We ran HSE06 ΔSCF on a Si atom (bonded to 3 Si at 2.34 to 2.39 Å; 2.1 Å from the defect's centre; 6.7 Å into the Si from the interface) at a Si vacancy (charge -1; spin moment 1 μB; 6.7 Å into the Si from the interface) in a stack of SiO2 on Si(110) (remark: atoms' shifts narrowly missed their lab check; one small model of the interface; the mean of any spin-split line; the frozen core made Si's shifts 12% too large in test molecules; not converged with the cell's size) and found that its BE(Si 2p) − mean BE(Si 2p inside defect-free Si) is -1.16 eV.